* free-standing (001) slab of antipolar orthorhombic (Pbca) Hf₀.₅Zr₀.₅O₂ with 6 cation layers, indexed on a 10.0 × 5.2 × 5.1 Å cell, Hf and Zr in alternate planes, bare, doped with 1 Ti for Hf per 53 Å² cell, dopants in the second cation layer: one-shot HSE06 on r²SCAN+rVV10 orbitals and geometries (remark: not checked against measurements; includes a lasting rearrangement of the host) solution energy (taking up rutile TiO2 and giving off monoclinic HfO2) 0.314 eV per Ti